Calculated properties

Compound; Space group; Case; Theory; Remark; Result; experiment
orthorhombic NbRuIrCu; Pmmm; (001) plane strained biaxially by +2.4%; vdW-DF; -; V/N 15.4 A^3/atom; -
AgNaIn2Te4; I-42m; on the lattice of AgCuIn2Te4; PBEsol; -; median of the energy distribution of optical transitions 3.712 eV; -
TiRh7; Fm-3m; -2% biaxial strain in the (110) plane; r2SCAN; doubtful: the k-mesh, or the interpolation on it, may be too coarse; density of states within about 0.2 eV of the Fermi energy 0.816 states/eV per atom; -
hexagonal MgWN₂; P6₃/mmc; (0001) plane strained biaxially by +2%; r2SCAN; -; V/N 10.0 A^3/atom; -
orthorhombic CsNa₄Cl₅; Immm; -; TASK; doubtful; hole effective mass mh* harmonically averaged over directions 1.178 m₀; -
HfCoNi4; F-43m; on the lattice of HfPtNi4; r2SCAN; -; magnetic moment 0.43 μB per atom; -
monoclinic Li₂CdGeS₃Se; Cm; -; PET-OMat-S (machine-learned potential); -; compression modulus 38 GPa; -
trigonal Ga₇AlSe₈; P3m1; -; rVV10; -; frequency of the lowest Γ-point optical mode (negative values denote imaginary frequencies) 12.38 1/cm; -
orthorhombic FePt₂Co; Pmmm; -; PBEsol; without LO-TO splitting; maximum zone-center phonon frequency (no LO-TO splitting) 238 1/cm; -
trigonal InSnCrCl₆; P3; -; HSE06; doubtful; hole effective mass mh* harmonically averaged over directions 2.107 m₀; -
tetragonal Mo₂Mn; I4/mmm; -; LDA; not the ground state; magnetic moment 0.13 μB per atom; -
monoclinic Sr₂Bi₂O₂Se₃; C2/m; (001) plane strained biaxially by -1.5%; PBEsol; -; "hole effective mass mh* harmonically averaged over directions 0.374 m₀; strain energy 3.611 meV per atom; average in-plane stress (tensile positive) -1.553 GPa"; -
trigonal SnSi₄C₅; P3m1; -; PBEsol; -; "Voigt–Reuss–Hill shear modulus 151.0 GPa; modulus of elasticity (Hill average) 361.3 GPa; elastic constant C11 424.1 GPa; elastic constant C12 98.57 GPa; elastic constant C13 62.58 GPa"; -
tetragonal CaLaCo₄Ge₄; P4/mmm; -; TASK; -; density of states within about 0.2 eV of the Fermi energy 0.646 states/eV per atom; -
hexagonal NaInAsH; P6₃mc; -; DD-RSH-CAM; -; calculated bandgap 1.77 eV; -
C30H20; P-1; at 2 GPa; LDA; -; V/N 8.2 A^3/atom; -
hexagonal ZrPd₂Ga; P6₃/mmc; -; r²SCAN-L; doubtful: it includes the strain energy of another functional's geometry; ΔHf -0.70 eV atom⁻¹; -
Ca2MnO3; Immm; -; r2SCAN; -; "lattice parameter a 3.299 Å; length of lattice vector b 4.719 Å; c-axis lattice parameter 9.874 Å; mass per unit volume 3.956 g/cm^3; mean nearest-neighbour distance 2.292 Å; d_min(O–first shell) 2.264 Å"; -
hexagonal dipalladium silicide; P6̄2m; uniaxially strained by -0.75% along [112̄0]; PBEsol; -; "density of states within about 0.2 eV of the Fermi energy 0.207 states/eV per atom; strain energy 0.302 meV per atom; uniaxial tensile stress (negative in compression) -0.801 GPa"; -
trigonal In₂B₄PSb₅; P3m1; (0001) plane strained biaxially by -0.75%; rev-vdW-DF2; -; V/N 21.5 A^3/atom; -
hexagonal Nb₆FeBi₂; P6̄2m; (112̄0) plane strained biaxially by -4.5%; r2SCAN; -; "lattice parameter a 7.393 Å; c-axis lattice parameter 3.317 Å; mass per unit volume 10.39 g/cm^3; mean nearest-neighbour distance 2.675 Å; maximum first-shell Nb–neighbour separation r_max 3.758 Å; strain component in the direction normal to (112̄0) 6.106 %"; -
α-quartz silicon dioxide; P3₁21; -; LDA; doubtful: it includes the strain energy of another functional's geometry; relative energy vs. the P6222 polymorph -11.46 meV per atom; -
tetragonal Ti₅Ru₃; P4/mmm; (100) plane strained biaxially by +2.4%; SCAN; -; density of states within about 0.2 eV of the Fermi energy 0.771 states/eV per atom; -
Co4Fe3Ni; P-4m2; -; PBEsol+DMFT; -; "highest long-lived on-site d-electron moment in the paramagnetic (PM) phase 1.736 μB; maximum instantaneous local moment of a d shell 2.341 μB"; -
VAu4; I4/m; spins parallel; PBEsol; -; V/N 16.3 A^3/atom; -
trigonal Hf₃GeSn₂; P3m1; -; r2SCAN; -; ΔHf 0.42 eV atom⁻¹; -
rhombohedral K₃RbHgP₂; R3m; -; PET-MAD-S 1.6 (machine-learned potential); -; "elastic constant C44 4.46 GPa; polycrystalline Poisson's ratio ν (Hill average) 0.331; longitudinal sound speed in the polycrystalline material 2.986 km s⁻¹; vt (polycrystal) 1.502 km s⁻¹; ΘD (elastic) 150.9 K"; -
hexagonal Ba₂PtIrSb₂; P6̄m2; -; MACE-MPA-0 (machine-learned potential); -; compression modulus 57 GPa; -
orthorhombic BeHgZn₃Se₅; Imm2; -; HSE06; -; calculated bandgap 1.88 eV; -
monoclinic LiLa₂NbO₆; P2₁/c; -; PBEsol; doubtful; hole effective mass mh* harmonically averaged over directions 2.325 m₀; -
rock-salt aluminium nitride; -; uniaxially strained by -1.5% along [001]; WC; -; calculated bandgap 4.57 eV; unstrained AlN (adamantine, P63mc): band gap = 6.2 eV (300 K)
tetragonal MnPd₂In; I4/mmm; -; PBEsol; -; ΔHf -0.36 eV atom⁻¹; -